| compound | space group | theory | remark | formation energy [eV per atom] |
|---|---|---|---|---|
| ordered Mg0.25Cd0.25Hg0.5Se | P3m1 | vdW-DF3-opt1 | doubtful: it includes the strain energy of another functional's geometry | -0.52 |
| InBPAs | R3m | HSE | doubtful: it includes the strain energy of another functional's geometry | 0.01 |
| Tl2PbF2I4 | I4/mmm | GGA-PBEsol | - | -0.97 |
| Co2Ru2Ni3 intermetallic | R3m | GGA-PBEsol | - | 0.13 |